| formula | space group | system | method | remark | surface energy σ [J m⁻²] | expt. |
|---|---|---|---|---|---|---|
| ZrO2 (zirconium oxide) | P4_2/nmc, #137 | (1 0 0) surface plane, 9.0-Å-thick slab | DFT-PBE | doubtful: it includes the strain energy of another functional's geometry | 1.3 | ZrO2 (tetragonal, P42/nmc): mean surface energy 0.9 J/m² (powder, nanostructure, surface enthalpy, nanocrystalline, area from XRD crystallite size, oxide melt solution calorimetry) |
| (0 0 1)-oriented rock salt OZn surface | Fm-3m, #225 | 8.5-Å-thick slab | PBE+D3(BJ) | doubtful: it includes the strain energy of another functional's geometry | 0.9 | - |
| In2GaAl2P5 (indium gallium aluminum phosphide) | Cm, #8 | (0 1 0) surface plane, 8.0-Å-thick slab | DFT-PBE | - | 0.7 | - |
| (0 0 1)-oriented O4SeZn surface | P2/c, #13 | 4.8-Å-thick slab | CHGNet 0.3.0+D3(BJ) (machine-learned potential) | doubtful: the cells may differ in a second way, such as a distortion that only some of them made, so their differences needn't come from the stated change | 0.0 | - |
| PbS2 (lead sulfide) | I4/mcm, #140 | (1 0 0) surface plane, 6.1-Å-thick slab | DFT-PBE | doubtful: it includes the strain energy of another functional's geometry | 0.3 | - |
| Pb3CdTe4 (lead cadmium telluride) | C2/m, #12 | (1 0 0) surface plane, 7.3-Å-thick slab | DFT-r2SCAN | doubtful: it includes the strain energy of another functional's geometry | 0.4 | - |
| (1 1 0)-oriented 3C-AlN surface | - | 15.5-Å-thick slab | DFT-PBEsol | - | 2.4 | - |
| GaAlNAs | P3m1 | (11-20) surface, 5.4 Å film | DFT-PBE | - | 0.4 | - |
| (1 1 1)-oriented bcc In surface | - | 9.9-Å-thick slab | r2SCAN+rVV10 | doubtful: it includes the strain energy of another functional's geometry | 0.4 | In (I4/mmm): mean surface energy 0.63 J/m² (generally measured just below melting point) |
| GaAl4Sb5 (gallium aluminum antimonide) | R3m, #160 | (11-20) surface plane, 8.7-Å-thick slab | BLYP+D3 | doubtful: it includes the strain energy of another functional's geometry | 0.7 | - |
| CsMnP (cesium manganese phosphide) | P4/nmm, #129 | (1 0 0) surface plane, 7.6-Å-thick slab | MACE-MPA-0 (machine-learned potential) | - | 0.4 | - |
| LaFeSi | P4/nmm | (101) surface, 10.5 Å film | DFT-PBEsol | doubtful | 1.5 | - |
| (1 1 1)-oriented cubic F2Sr surface | - | 13.3-Å-thick slab | PET-MAD-S 1.6 (machine-learned potential) | - | 0.5 | surface energy 0.42 J/m² (single crystal, (111) face, cleavage) |
| Ir-Pt compound IrPt4 | I4/m, #87 | (0 0 1) surface plane, 7.9-Å-thick slab | MACE-MPA-0 (machine-learned potential) | - | 2.1 | - |
| V2CSi | R-3m | (11-20) surface, 4.3 Å film | PET-OMAD-S (machine-learned potential) | - | 2.7 | - |
| Mg2ZnO3 (magnesium zinc oxide) | P2_1/m, #11 | (1 0 0) surface plane, 15.3-Å-thick slab | rigid-ion Morse (force field) | - | 2.7 | - |
| (1 0 0)-oriented GeO4Si surface | Pmn2_1, #31 | 5.6-Å-thick slab | DFT-PBEsol | - | 1.3 | - |
| (0 0 1)-oriented rock salt CNb surface | - | 11.1-Å-thick slab | DFT-PBE | doubtful: it includes the strain energy of another functional's geometry | 1.3 | CNb (Fm-3m): mean surface energy 2.35 J/m² |
| beta-Si3N4 | P63/m | (0001) surface, 4.3 Å film | RPBE | doubtful: it includes the strain energy of another functional's geometry | 2.6 | Si3N4 (phase not stated): mean surface energy 1.8 J/m² (powder, clean, not oxidised) |
| TiNbO4 (titanium niobium oxide) | Cmmm, #65 | (0 1 0) surface plane, 10.2-Å-thick slab | CHGNet 0.3.0 (machine-learned potential) | - | 0.4 | - |
| CdTe (cadmium telluride) | - | (1 1 0) surface plane, 18.4-Å-thick slab | DFT-PBE | doubtful: it includes the strain energy of another functional's geometry | 0.2 | - |
| (1 1 0)-oriented Ni surface | - | 13.5-Å-thick slab | DFT-PBEsol | - | 2.7 | Ni (Fm-3m): mean surface energy 1.94 J/m² (at melting point, in vacuum, zero creep) |
| Fe-Co compound Fe5Co | Cmmm, #65 | (0 1 0) surface plane, 17.9-Å-thick slab | DFT-PBEsol | - | 2.9 | - |
| (1 1 0)-oriented alpha-Ta surface | - | 11.7-Å-thick slab | DFT (LDA) | doubtful: it includes the strain energy of another functional's geometry | 2.6 | Ta (bcc, Im-3m): mean surface energy 2.9 J/m² (best value, extrapolated to 0 K) |
| Re-Fe compound ReFe3 | P6_3/mmc, #194 | (0001) surface plane, 8.1-Å-thick slab | DFT-PBEsol | doubtful: it includes the strain energy of another functional's geometry | 3.5 | - |
| (1 0 0)-oriented IrSbTe surface | Pca2_1, #29 | 9.6-Å-thick slab | DFT-PBE | doubtful: it includes the strain energy of another functional's geometry | 1.0 | - |
| BaCuGaP2 (barium copper gallium phosphide) | I-4m2, #119 | (1 0 0) surface plane, 4.0-Å-thick slab | PET-OMAD-S (machine-learned potential) | - | 0.7 | - |
| MgCd3Te4 (magnesium cadmium telluride) | R3m, #160 | (11-20) surface plane, 4.6-Å-thick slab | DFT (LDA) | doubtful: it includes the strain energy of another functional's geometry | 0.4 | - |
| RuFe | Pm-3m | (110) surface, 8.4 Å film | MACE-MPA-0 (machine-learned potential) | - | 2.2 | - |
| HfNbW2C3 (hafnium niobium tungsten carbide) | R3m, #160 | (11-20) surface plane, 7.9-Å-thick slab | DFT-r2SCAN | doubtful: it includes the strain energy of another functional's geometry | 3.0 | - |
| (0 1 0)-oriented AsGaIn2P2 surface | Imm2, #44 | 12.2-Å-thick slab | DFT (LDA) | - | 0.8 | - |
| GaAs (gallium arsenide) | - | (1 1 0) surface plane, 4.0-Å-thick slab | DFT (LDA) | - | 0.7 | surface energy 0.76 J/m² ((110) face, fracture surface energy) |